{"formula": "Mo(NH)F₂/β-Mo₂N(001) (mixed Mo/N termination)", "xc": "rev-vdW-DF2", "net Bader charge on the adsorbate [e]": -0.80, "work function change on adsorption (one adsorbate per 1.08 nm²) [eV]": 0.82, "highest harmonic wavenumber of the adsorbate [cm-1]": 3410}
{"formula": "Hf(NMe2)4 adsorbed on Si0.5Ge0.5(100)-(2×1), with one Cl on each dimer atom", "case": "molecular adsorbate, areal density 0.82 nm⁻²", "xc": "r2SCAN+rVV10", "remark": "one random arrangement of the alloy; at best metastable, as a reacted form is lower in r2SCAN+rVV10", "net Bader charge on the adsorbate [e]": 0.04, "vacuum level shift on adsorption [eV]": -1.18}
{"formula": "cyclo-CH₂CH₂CH₂CH₂CH adsorbed on the Co/Si-terminated CoSi₂(110) surface", "xc": "rev-vdW-DF2", "net Bader charge on the adsorbate [e]": -0.60, "work function change on adsorption (one adsorbate per 1.21 nm²) [eV]": -0.50, "highest harmonic wavenumber of the adsorbate [cm-1]": 2995}
{"formula": "AlN(0001) with NH₂ on three of every four top Al atoms and NH₃ on the fourth, with adsorbed SiCl₄", "case": "molecular adsorbate, areal density 1.00 nm⁻²", "xc": "r2SCAN+rVV10", "remark": "the slab has an unscreened polarization field; at best metastable, as a reacted form is lower in r2SCAN+rVV10", "net Bader charge on the adsorbate [e]": 0.00, "vacuum level shift on adsorption [eV]": -0.03}
{"formula": "SiMe3Cl adsorbed on bare C54-TiSi2(001)", "case": "molecular adsorbate, areal density 0.64 nm⁻²", "xc": "r2SCAN+rVV10", "remark": "the thin slab distorts; the surface is metastable, as it has a lower form; at best metastable, as a reacted form is lower in r2SCAN+rVV10", "net Bader charge on the adsorbate [e]": -0.06, "work function change on adsorption [eV]": -0.72}
{"formula": "carbon adatom on the (111) surface of rhodium", "xc": "rev-vdW-DF2", "net Bader charge on the adsorbate [e]": -0.40, "work function change on adsorption (one adsorbate per 1.01 nm²) [eV]": 0.10, "highest harmonic wavenumber of the adsorbate [cm-1]": 548}
{"formula": "Al(CH₃)₃F on the Al-terminated (100) surface of RuAl", "xc": "rev-vdW-DF2", "net Bader charge on the adsorbate [e]": -1.16, "work function change on adsorption (one adsorbate per 1.07 nm²) [eV]": 0.03, "highest harmonic wavenumber of the adsorbate [cm-1]": 3023}
{"formula": "Hf(OEt)4 adsorbed on Ru(0001), with a quarter layer of O in hcp hollows (2×2)", "case": "molecular adsorbate, areal density 0.57 nm⁻²", "xc": "r2SCAN+rVV10", "net Bader charge on the adsorbate [e]": 0.12, "work function change on adsorption [eV]": -0.73}
{"formula": "SnCl₄ on an initially clean (100) surface of TiN", "case": "molecular adsorbate, areal density 0.86 nm⁻²", "xc": "r2SCAN+rVV10", "net Bader charge on the adsorbate [e]": -1.49, "work function change on adsorption [eV]": 1.12}
{"formula": "Si₂Cl₆ adsorbed on low-cristobalite SiO₂(101) with a surface Si–CH₃ density of 4.9 nm⁻²", "case": "molecular adsorbate, areal density 0.61 nm⁻²", "xc": "r2SCAN+rVV10", "net Bader charge on the adsorbate [e]": 0.00, "vacuum level shift on adsorption [eV]": 0.03}
{"formula": "HfCp(NMe2)3 adsorbed on a free sheet of graphene", "case": "molecular adsorbate, areal density 0.77 nm⁻²", "xc": "r2SCAN+rVV10", "net Bader charge on the adsorbate [e]": 0.01, "work function change on adsorption [eV]": -0.13}
{"formula": "MgCp2 adsorbed on hydroxylated monoclinic HfO2(-111), with 2.3 terminal OH and 2.3 bridging OH per nm²", "case": "coverage 0.76 per nm², intact", "xc": "r2SCAN+rVV10", "remark": "partly dissociated, with a bond stretched by over 18%", "net Bader charge on the adsorbate [e]": 0.21, "vacuum level shift on adsorption [eV]": 0.13}
{"formula": "Si(CH₃)(CHCH₂) on Cu(111)", "xc": "rev-vdW-DF2", "net Bader charge on the adsorbate [e]": 0.17, "work function change on adsorption (one adsorbate per 0.9 nm²) [eV]": -0.78, "highest harmonic wavenumber of the adsorbate [cm-1]": 3078}
{"formula": "Al(CH₃)Cl adsorbed on the Al-terminated (110) surface of γ-TiAl", "xc": "rev-vdW-DF2", "net Bader charge on the adsorbate [e]": -0.59, "work function change on adsorption (one adsorbate per 1.37 nm²) [eV]": 0.17, "highest harmonic wavenumber of the adsorbate [cm-1]": 3001}
{"formula": "Al(CH₃)₃ on CH₃-covered, Al-terminated θ-CuAl₂(001) (CH₃ coverage 6.8 nm⁻²)", "case": "supercell area of 1.46 nm²", "xc": "rev-vdW-DF2", "remark": "the surface itself rearranges", "net Bader charge on the adsorbate [e]": -0.01, "work function change on adsorption [eV]": 0.20, "highest harmonic wavenumber of the adsorbate [cm-1]": 3002}
{"formula": "atomic fluorine on the bare GaAs(110) surface", "case": "adsorbate surface density 0.74 × 10¹⁸ m⁻²", "xc": "r2SCAN+rVV10", "net Bader charge on the adsorbate [e]": -0.75, "vacuum level shift on adsorption [eV]": 0.29, "magnitude of the adsorbate's Hirshfeld spin moment [μB]": 0.00}